Calculated properties

The (Oᵢ–Ge_Y) defect complex in bixbyite yttrium oxide (charge 0, spin 1/2, on the Y site with 6 O at a mean 2.28 Å, about C1 symmetry, nucleus: Y with 7 O at 2.18 to 2.61 Å, 2.18 Å from the atom with the most spin) was studied in DD-PBE0 on HSE06 geometries (remark: this charge is never the stable one; the isotropic part lacks core polarization), where its isotropic hyperfine constant a of yttrium-89 equals 2.95 MHz and its anisotropic ⁸⁹Y hyperfine parameter b (A∥ = a + 2b) equals -0.46 MHz.